First-principles data

SrPuO₄(112̄0) surface [#166], thickness t = 5.8 Å by PBEsol (remark: doubtful) -> theoretical electronic band gap 0.00 eV
NiCu₂Al(112̄0) surface [#160], thickness t = 7.9 Å by HSE06 -> theoretical electronic band gap 0.00 eV
Nb₄AlGeC₂(112̄0) surface [#187], thickness t = 4.7 Å by r2SCAN+D3(BJ)-ATM -> theoretical electronic band gap 0.00 eV
TiNi2Si6 [C2/m] by r2SCAN -> theoretical electronic band gap 0.00 eV
NiPt, (001) film, about 8 Å thick, with Fe for the outermost Ni by HSE06 -> theoretical electronic band gap 0.00 eV
MgNbOsGa(110) surface [#216], thickness t = 11.0 Å by r2SCAN -> theoretical electronic band gap 0.00 eV
Pd₃AuCu(001) surface [#15], thickness t = 8.9 Å by LDA (VWN) -> theoretical electronic band gap 0.00 eV
Ba₂Pd₆GeAs(112̄0) surface [#166], thickness t = 6.7 Å by PBEsol -> theoretical electronic band gap 0.00 eV
W2Mo3S9Se [Cm], sheet, 1 layer by HSE06+D3(BJ) -> theoretical electronic band gap 2.17 eV
B3AlNP3 [Amm2] by SCAN -> theoretical electronic band gap 0.64 eV
RaMgPH [#156] by SCAN0 -> theoretical electronic band gap 3.64 eV
ordered Mg₀.₅Zn₀.₅Pt₃ [#225] by MS2 -> theoretical electronic band gap 0.00 eV
Ca₂AuGe₂ [#12] by PBEsol -> theoretical electronic band gap 0.00 eV
In₅N₃P₂ [#160] by LDA -> theoretical electronic band gap 0.00 eV
Ti₂Ni₂CuAl₅ [#127] by HSE06 -> theoretical electronic band gap 0.00 eV
MnCo₅Ga₆(001) surface [#71], thickness t = 12.0 Å by r2SCAN -> theoretical electronic band gap 0.00 eV